PBEsol predicts that dhcp palladium (space group P6_3/mmc, no. 194) has a density of 12.13 g/cm³, a mean distance to the nearest neighbour of 2.736 Å, a lattice constant a of 2.736 Å, a lattice constant c of 8.989 Å and a mean distance from the Pd site to its 12 nearest neighbours of 2.741 Å. Experimentally, Pd (cubic, Fm-3m) has a density of 12.02 g/cm³ (293 K).
PBE predicts that c-boron phosphide has a density of 2.954 g/cm³, a mean distance to the nearest neighbour of 1.969 Å, a lattice constant a of 4.546 Å and a mean distance from the P site to its 4 nearest neighbours of 1.969 Å. In experiments on it, the density is 2.9 g/cm³ (sphalerite, low-temperature form) and a = 4.54 Å (zincblende, 298 K).
PBEsol predicts that YGaN2 (space group P4/mmm) has a density of 6.231 g/cm³, a mean distance to the nearest neighbour of 2.304 Å, a lattice constant a of 3.285 Å, a lattice constant c of 4.608 Å and a mean distance from the Y site to its 6 nearest neighbours of 2.317 Å.
rev-vdW-DF2 gives SbBN2 (space group Amm2, no. 38) a density of 5.243 g/cm³, a mean distance to the nearest neighbour of 1.607 Å, a lattice constant a of 16.75 Å, a lattice constant b of 5.260 Å, a lattice constant c of 4.619 Å and a mean distance from the Sb site to its 3 nearest neighbours of 2.263 Å.
LDA gives normal spinel magnesium gallate (+4.5% biaxial strain in the (001) plane) a density of 5.170 g/cm³, a mean distance to the nearest neighbour of 1.952 Å, a shortest distance from Mg to its first shell of neighbours of 1.987 Å, a longest distance from Mg to its first shell of neighbours of 1.987 Å and a strain normal to the (001) plane of -5.735 %. In the lab, unstrained MgGa2O4 (inverse spinel, Fd-3m) shows a density of 5.33 g/cm³.
LDA gives NaVSeS (space group P-6m2) a density of 4.604 g/cm³, a mean distance to the nearest neighbour of 2.496 Å, a lattice constant a of 3.297 Å, a lattice constant c of 14.17 Å and a mean distance from the V site to its 6 nearest neighbours of 2.409 Å.
r²SCAN+rVV10 predicts that BiGe2SbTe5 (space group P3m1) has a density of 6.727 g/cm³, a mean distance to the nearest neighbour of 2.997 Å, a lattice constant a of 4.276 Å and a mean distance from the Bi site to its 6 nearest neighbours of 3.149 Å.
PBEsol predicts that Ba3Pb3P4S16 (space group C2/m, no. 12) has a density of 4.460 g/cm³, a mean distance to the nearest neighbour of 2.270 Å, a lattice constant a of 19.93 Å, a lattice constant b of 6.763 Å, a lattice constant c of 10.99 Å and a β of the conventional cell of 122.9 °.
PBE+D3(BJ) gives Cu2PBr (space group P3m1, no. 156) a density of 5.306 g/cm³, a mean distance to the nearest neighbour of 2.330 Å, a lattice constant a of 3.822 Å, a lattice constant c of 17.66 Å and a mean distance from the P site to its first shell of neighbours of 2.221 Å.
PBE gives In3GaO6 (space group R-3, no. 148) a density of 6.862 g/cm³, a mean distance to the nearest neighbour of 2.078 Å, a lattice constant a of 5.438 Å and a lattice constant c of 28.92 Å.
PBE predicts that InAl3O6 (space group R3, no. 146) has a density of 4.978 g/cm³, a mean distance to the nearest neighbour of 1.911 Å, a lattice constant a of 5.005 Å, a lattice constant c of 13.46 Å and a mean distance from the In site to its 6 nearest neighbours of 2.193 Å.
rev-vdW-DF2 gives Pb2Si6C5Ge3 (space group P3m1, no. 156) a density of 5.610 g/cm³, a mean distance to the nearest neighbour of 2.112 Å, a lattice constant a of 3.206 Å, a lattice constant c of 28.62 Å and a mean distance from the Pb site to its first shell of neighbours of 2.316 Å.